Tl₃CrPu₂Se₆ in C2/m, no. 12 | r²SCAN+rVV10 | μ_Cr: 3.06 Bohr magnetons | μ_Pu: 4.80 Bohr magnetons
SrCuPuS₃ in Cmcm, no. 63 | r2SCAN meta-GGA | μ_Pu: 4.73 Bohr magnetons
Rb₂NaVF₆ in R3̄m, no. 166 | r²SCAN+U | μ_V: 1.54 Bohr magnetons
YFe2Al3 in Cmcm | r2SCAN meta-GGA | μ_Y: -0.08 Bohr magnetons | μ_Fe: 2.11 Bohr magnetons
RbCoTc₂O₈ in P3̄, no. 147 | r²SCAN+U | μ_Co: 2.49 Bohr magnetons | μ_Tc: -0.17 Bohr magnetons
CoNiIrGa in F4̄3m, no. 216 | r2SCAN meta-GGA | μ_Co: 1.74 Bohr magnetons | μ_Ni: 0.91 Bohr magnetons | μ_Ir: 0.29 Bohr magnetons | μ_Ga: -0.04 Bohr magnetons
NbV3Se2S6 in Pmm2 | r²SCAN+rVV10 | μ_Nb: -0.35 Bohr magnetons | μ_Se: -0.09 Bohr magnetons
huntite-type cerium scandium borate | r²SCAN+U | μ_Ce: 0.96 Bohr magnetons
Mn₂Co₂Ir₂GaSi in P4̄m2, no. 115 | r2SCAN meta-GGA | μ_Co: 1.35 Bohr magnetons | μ_Ir: 0.13 Bohr magnetons | μ_Ga: -0.05 Bohr magnetons | μ_Si: -0.04 Bohr magnetons
Na₁₀Mn₂O₉ in P1̄, no. 2 | r²SCAN+U | μ_Mn: 2.38 Bohr magnetons
Ti₆FeRh in I4/mmm, no. 139 | r2SCAN meta-GGA | μ_Fe: -1.66 Bohr magnetons | μ_Rh: -0.21 Bohr magnetons
NbMnSb in F-43m | r2SCAN meta-GGA | μ_Nb: -0.84 Bohr magnetons | μ_Mn: 2.16 Bohr magnetons
Li₃MnPu₂Se₆ in C2/m, no. 12 | r2SCAN meta-GGA | μ_Mn: 4.41 Bohr magnetons | μ_Pu: 4.57 Bohr magnetons
Co2Pd in P-3m1 | r2SCAN meta-GGA | μ_Co: 2.03 Bohr magnetons | μ_Pd: 0.26 Bohr magnetons
BaGaF₆ in R3̄m, no. 166 | r2SCAN meta-GGA | μ_F: 0.16 Bohr magnetons
Ni₄Rh in I4/m, no. 87 | r2SCAN meta-GGA | μ_Ni: 0.87 Bohr magnetons | μ_Rh: 0.80 Bohr magnetons